Computed values

[r2SCAN with HSE06 band edges] Ba3O12SrW2Zn2 in R3m, F_O center, 9b lattice site, (x, y, z) = (0.17, 0.83, 0.58), growth limit where this defect forms most easily (remark: further charges may be stable): defect formation enthalpy with the Fermi energy at midgap = -0.24 eV